{"formula": "rhombohedral MgAlInHfO₆", "sg": "R3, no. 146", "xc": "DFT-HSE06", "average volume per atom [Å3/atom]": 10.9}
{"formula": "In2GaAlP4", "sg": "R3m", "case": "-1.6% biaxial strain in the (0001) plane", "xc": "DFT-PBEsol", "calculated bandgap [eV]": 0.91, "experimental value": "unstrained Al0.25Ga0.25In0.5P (alloy, F-43m): band gap = 2.25 eV (disordered alloy, at direct-indirect crossover composition)"}